Calculated properties

When hexagonal Ti(0001)/cubic LiCl(100) is calculated with r2SCAN+rVV10 (remark: this method failed a lab check: work of separation), the work of separation per unit area is 0.535 J/m2. When cubic SrS(100)/cubic CaSe(100) is calculated with r2SCAN+rVV10, the work of separation per unit area is 1.10 J/m2, the shortest nearest-neighbor distance across the interface is 2.93 Å and the interface dipole Δ is -0.761 eV.